Ge1 Hf1 Mg2 O6 (R3, #146), uniaxial strain ∥ [0001]: +2.4% by WC -> directionally averaged hole effective mass (harmonic mean) 1.528 m₀